Crystal	Symmetry	Case	Method	Calculated minimum direct band gap [eV]
YGaSe2	Pm	on the lattice of LaGaSe2	hybrid DFT (HSE06)	1.287
AcKSe<sub>2</sub>	#166	at the lattice parameters of AcTlSe<sub>2</sub>	hybrid DFT (HSE06)	3.588